According to r2SCAN, an interstitial Ru atom in a-SiC:H with 42% H (q = -1, average of the lowest-energy sites of the cells) (remark: the glass is a bond-switching model) has a net spin moment of 1 μB.